Simulation summary

Formula & Case & Method & Remark & Computed gap between occupied and unoccupied bands of the doped supercell at the sampled k-points [eV] \\
\hline
β-Ga2O3 (space group C2/m) doped with 1.6×10²¹ cm⁻³ B (4.17% substitution on the Ga sublattice) & periodically repeated neutral dopants, site with 4 O neighbors and point symmetry m, r2SCAN lattice constants of the pristine host, no SOC & HSE06 on r²SCAN geometries & not checked against measurements; another form is close in energy, and other methods may prefer it; other states lie between the host-like edges & 3.978 \\